Calculated properties

Within TM, Pb at the Ta position (Pb<sub>Ta</sub>) in A15 AuTa<sub>3</sub> (on 1 of 24 sublattice sites) (remark: doubtful: the average over energy may be far from the value at the Fermi level itself, and can even change the other way) is found to have an average DOS within approximately ±0.4 eV of the Fermi level of 0.980 states/eV per atom. Within r²SCAN+D3(BJ), Bi2S2Te in R3m is found to have a hole eff. mass (directional harmonic avg.) of 0.662 m₀. Within vdW-DF-cx, a neutral missing Al atom (V<sub>Al</sub>) in rhombohedral AlIn<sub>3</sub>Pd<sub>4</sub> in R3 (relative to the pure elements, supercell of 32 atoms) (remark: doubtful: it includes the strain energy of another functional's geometry) is found to have an E<sub>form</sub> of 2.95 eV. A film, in (110) orientation, of Co<sub>2</sub>Ir<sub>3</sub>W (around 8 Å in thickness, indices relative to the ordered structure's axes, outermost Co exchanged for Ru) was studied in HISS, where its average DOS within approximately ±0.2 eV of the Fermi level equals 0.490 states/eV per atom, its spin polarization near E<sub>F</sub> equals -3.42 % and its maximum atom-resolved spin moment equals 2.222 μB. Within PBEsol, Zn at the In position (Zn<sub>In</sub>) in cubic Cu<sub>4</sub>InMg in F-43m (on 1 of 4 sublattice sites) is found to have an energy of substitution of 0.40 eV. Within GAM, the orthorhombic CuHgIS (010) surface in Pna2<sub>1</sub> (8.3 Å thick film) (remark: doubtful: it includes the strain energy of another functional's geometry) is found to have a surface formation energy of 0.17 J/m². the tetragonal Ge<sub>2</sub>Lu<sub>2</sub>Mg (100) surface in P4/mbm (7.1 Å thick film) was studied in HSE06 (remark: doubtful: it includes the strain energy of another functional's geometry), where its surface formation energy equals 1.46 J/m². the tetragonal Ni<sub>3</sub>Sb (100) surface in I4/mmm (3.7 Å thick film) was studied in HISS, where its computed bandgap energy equals 0.00 eV.